{"formula": "vacuum-separated Hf0.5Zr0.5O2 (011) slab containing 8 cation planes and constructed from the non-centrosymmetric orthorhombic structure (space group Pca2_1)", "case": "polarization along c, alternating Hf and Zr planes, 1×2 supercell, 1 O²⁻ moved from the negative to the positive surface per 75 Å² cell", "xc": "r2SCAN+rVV10", "remark": "not checked against measurements", "shear surface stress abs(f_12) (axis 1 along the 5.25 Å lattice vector) [N/m]": 0.31}